Simulation summary

## Sr$_2$AgPtO$_6$ (space group P2$_1$/c)
DFT (r2SCAN) results
N(E$_F$) with SOC: 0.36 per eV per atom